Computed values

## Zr4C3N (space group Pm-3m, no. 221)
GGA-PBEsol results
DOS near EF (about ±0.4 eV): 0.201 states/eV per atom
G_VRH: 183.4 GPa
Young's modulus (Voigt–Reuss–Hill average): 440.6 GPa
mixing enthalpy with respect to Fm-3m ZrN and Fm-3m ZrC: -39.88 meV/atom

## AuAg3 (space group R-3m), (11-20) surface, 8.6 Å film
PET-OMat-S (machine-learned potential) results
E_surf: 0.84 J/m²

## AlTlSSe (space group R3m, no. 160), (11-20) facet, t_film = 3.7 Å
GGA-PBEsol results
E_surf: 0.15 J/m²

## Al2Se3 (space group Cc), (010) surface, 10.0 Å film
r²SCAN results
⟨dNN⟩: 2.363 Å
extent of the slab's atomic coordinates along the surface normal: 8.539 Å
minimum interatomic distance: 2.313 Å

## MoSSe (space group P6_3mc, no. 186)
HSEsol results
calculated Eg (direct): 2.183 eV

## C11b WSi2, point defect V(Si)^{0}, supercell size: 27 atoms
GGA-PBEsol results
mean radial shift ⟨Δr⟩ of the defect's first neighbours (negative if inward): -0.014 Å
maximum host-atom displacement: 0.134 Å

## SnFe3 (space group Fm-3m, no. 225), (110) facet, t_film = 6.3 Å
GGA-PBEsol results
E_surf: 1.79 J/m²

## Sc2O3 (space group R-3c, no. 167), (10-11) facet, t_film = 8.8 Å
GGA-PBEsol results
E_surf: 1.83 J/m²

## ordered Ga0.75Al0.25As (space group Cm, no. 8), (010) facet, t_film = 10.2 Å
GGA-PBE results
E_surf: 0.52 J/m²

## Hf2GeSiO8 (space group I-4m2), neutral Hf vacancy (site 2 of 2), 48-atom cell, from the pure elements
AM05 results
remark: doubtful: it includes the strain energy of another functional's geometry
E_f: 18.46 eV

## NiAs-type SnPt (space group P6_3/mmc, no. 194), point defect O(i)^{0}, tin-rich, 32 atoms/cell
SevenNet-l3i5 (machine-learned potential) results
E_f: -0.04 eV

## NiCoSi4 (space group Pmmn, no. 59), (100) facet, t_film = 7.6 Å
DFT-LDA results
work function φ: 5.15 eV

## NiPtGeSi (space group Pmn2_1, no. 31), (100) facet, t_film = 7.1 Å
GGA-PBEsol results
DOS at EF: 0.383 states/eV per atom

## AlGaAsP (space group P3m1, no. 156)
PBEsol0 results
calculated energy gap: 2.61 eV

## ordered Sn0.5Si0.5 (space group I-4m2, no. 119)
GGA-PBEsol results
ΔEf: 0.14 eV atom⁻¹

## zinc-blende MgSe (space group F-43m), Au substituting for Mg, 1 in 27
GGA-PBEsol results
calculated largest spacing between adjacent energy levels near the Fermi level: 1.775 eV
calculated electronic gap between occupied and empty levels: 0.000 eV
experiment: undoped MgSe (zinc blende, F-43m): band gap 4.05 eV (300 K)